Computed values

Within r²SCAN, an In atom (with a share of the trapped electrons; neighbours O at 2.12, 2.23, 2.25 and 2.41 Å; nearest metal Zn at 2.58 Å; 1.67 Å from the defect) at an O vacancy (charge 0; the missing O was bonded to 1 In, 1 Ga and 1 Zn; nearest metals In at 1.7 Å, Zn at 2.0 Å, Ga at 2.1 Å, Zn at 2.8 Å and Ga at 3.1 Å) in melt-quenched amorphous InGaZnO₄ (quench rate 3 K/ps) (remark: a learned potential made the glass; it may ionize in a larger cell) is found to have a change in s-orbital occupation in the atomic sphere relative to the same atom in the defect-free structure of 0.17.
Within LAK on r²SCAN geometries, an O atom (bonded to 4 In at 2.13 to 2.29 Å) in amorphous In-Ga-Zn-O (In:Ga:Zn = 5:1:6) (defect-free, quenched sample 4) (remark: such values missed their lab check; a learned potential made the glass) is found to have a ¹⁷O quadrupolar coupling constant C_Q of 3.46 MHz.